{"compound": "tetragonal WCo8", "space_group": "I4/mmm, no. 139", "method": "r²SCAN+rVV10", "magnetization M [μ_B/atom]": 1.39}
{"compound": "monoclinic pentavanadium octasulfide (V5S8)", "space_group": "C2/m, no. 12", "system": "Br_S center (site 2 of 3), on 1 of 16 sublattice sites", "method": "MACE-MPA-0 (machine-learned potential)", "substitution energy E_sub [eV]": 0.15}
{"compound": "SnGeS2Se2", "space_group": "Cm", "method": "SevenNet-0+D3(BJ) (machine-learned potential)", "Voigt–Reuss–Hill shear modulus [GPa]": 13.47, "VRH Young's modulus [GPa]": 33.70, "ν_VRH": 0.251}
{"compound": "orthorhombic MgIrZn2", "space_group": "Fmmm, no. 69", "method": "TM", "electronic DOS in a window of about ±0.4 eV centered on the Fermi energy [states/eV per atom]": 0.344}
{"compound": "MgPdCuO4", "space_group": "Imma", "system": "Au substituting for Cu, 1 in 4", "method": "SCAN+rVV10", "remark": "doubtful: it includes the strain energy of another functional's geometry", "substitution energy E_sub [eV]": 2.78}
{"compound": "trigonal RuNiCu8Al2", "space_group": "P3m1, no. 156", "system": "Pt_Ni center, on 1 of 4 sublattice sites", "method": "r²SCAN", "a-axis lattice constant [Å]": 4.097, "length of lattice vector c [Å]": 10.01, "average distance from the impurity site to the 8 nearest atoms [Å]": 2.583, "lattice volume change on a per-atom basis [%]": 1.165}
{"compound": "CaAl2O4", "space_group": "P21/m", "system": "Zr substituting for Ca, 1 in 4", "method": "r²SCAN", "net μ_spin per cell [μB]": 2, "largest atomic spin magnetic moment [μB]": 1.170}
{"compound": "orthorhombic VNi", "space_group": "Pnma, no. 62", "system": "Nb_V center (10-fold site), on 1 of 16 sublattice sites", "method": "r²SCAN+SOC", "electronic DOS in a window of about ±0.4 eV centered on the Fermi energy [states/eV per atom]": 0.959}